DFT results

As2Ca3Ga2S2 (R-3m) was studied in HSE06 hybrid DFT, where its calculated E_g^dir equals 1.14 eV and its calculated SOC-corrected band gap equals 0.94 eV. Within r2SCAN meta-GGA, HfTi2Ni2 (C2/m) is found to have a net magnetization of 0.00 μB/atom. the AlLa2O6Rh (211) surface (P2_1/c) was studied in r2SCAN meta-GGA, where its surface energy γ equals 1.49 J/m^2. Within r2SCAN meta-GGA, Cs4Ga4TeSe7 (P1) is found to have a modulus of rigidity of 6 GPa and a Young's modulus E of 17 GPa. NaSbSe2 (Fd-3m) was studied in r2SCAN+rVV10, where its net magnetization equals 0.00 μB/atom. Within r2SCAN meta-GGA, InO9V3 (P-6c2) is found to have a ΔE_f of -2.36 eV/atom. AgCa3Si3 (C2/m) was studied in r2SCAN meta-GGA, where its cell volume per atom equals 22.6 Å³/atom. Within MS2, Sr7Mg5Si8O28 (Cm) is found to have a ΔE_f of -3.00 eV/atom. The (001) surface of YNi6Si6 (P-4b2) (slab: large) was studied in r2SCAN meta-GGA, where its E_ad of H using r²SCAN equals -0.37 eV, its E_ad of S using r²SCAN equals -1.92 eV and its difference in adsorption energies (H minus S) at the r²SCAN level equals 1.55 eV. Within r2SCAN meta-GGA, N7Zr8 (C2/m) is found to have a modulus of rigidity of 134 GPa and a Young's modulus E of 338 GPa. AgAl3As2S2 (Pmc21) was studied in r2SCAN meta-GGA, where its ΔE_f equals -0.75 eV/atom. AlNiPd4Pt8 (P4/mbm) was studied in r2SCAN meta-GGA, where its density ρ equals 16.63 g cm⁻³, its E_hull (compound itself excluded from the hull) equals 26 meV per atom, its cohesive energy equals 5.25 eV/atom and its density of states at the Fermi level equals 1.01 per eV per atom. Within r2SCAN+U, hematite (Fe2O3) is found to have a ΔE_f of -1.70 eV/atom. As measured, it has a formation enthalpy of -824.2 kJ/mol (haematite, 298.15 K). Within r2SCAN meta-GGA, PbTcO3 (Fd-3m) is found to have a site magnetic moment (max.) of 1.45 μ_B, a J_s of 0.42 T, a spin polarization ratio at the Fermi energy (absolute value) of 96 % and an energy of the lowest non-ferromagnetic order relative to the ferromagnetic state of 13 meV per magnetic atom. Within r2SCAN meta-GGA, Rb2S4SeZn2Zr (Cmcm) is found to have a calculated energy band gap of 0.39 eV. beta-SV3 was studied in r2SCAN meta-GGA, where its modulus of rigidity equals 101 GPa and its Young's modulus E equals 263 GPa. Ga2HfIr5 (P4/mmm) was studied in r2SCAN meta-GGA, where its modulus of rigidity equals 140 GPa and its Young's modulus E equals 359 GPa. Cu2Ni9V3Zn2 (P2_1/m) was studied in r2SCAN meta-GGA, where its incompressibility equals 202 GPa. Within r2SCAN+U, B2FeO6Sn (R-3) is found to have a modulus of rigidity of 66 GPa and a Young's modulus E of 174 GPa. Within a learned potential, on a structure that the potential relaxed and DFT didn't, Li11NiO24 (C2/m) is found to have a MLIP-relaxed volume (no DFT relaxation) of 8.74 Å³/atom, a MLIP formation energy (MLIP-relaxed structure, no DFT relaxation) of -0.982 eV/atom and a ML-potential decomposition energy (negative if stable, structure relaxed by the potential and not by DFT) of 139 meV per atom. GaNiSi (P4/nmm) was studied in r2SCAN meta-GGA, where its cell volume per atom equals 13.8 Å³/atom. CuLi24P4Zn7 (P3m1) was studied in DFT (PBEsol), where its ΔE_f equals -0.38 eV/atom. the PdPtSi2 (011) surface (P2_1/m) (sites: 2) was studied in RPA, on RPBE's structures, where its RPA adsorption energy of H equals -0.69 eV, its CO adsorption energy (RPA) equals -0.11 eV and its adsorption energy difference (H minus CO) in the random phase approximation equals -0.58 eV. Within r2SCAN meta-GGA, NaBeAsO4 (I-4) is found to have a net magnetization of 0.00 μB/atom.